Simulation summary

We ran Boltzmann equation in r2SCAN+U on Rb3MoO4 (space group P21/c) (temperature: 300) and found that its r2SCAN+U BTE mode-averaged phonon linewidth normalized by frequency at 300 K is 11.9 %. When Ba2Y2O5 (space group C2/m) is calculated with HSE06, the theoretical E_gap is 4.3 eV.